First-principles data

## H8PNF2 [F-43m]
PBEsol results
remark: doubtful: the cell and its end members may not have kept one structure
excess enthalpy over a mechanical mixture of P-43m H4NF and P-43m H4PF: 29.35 meV/atom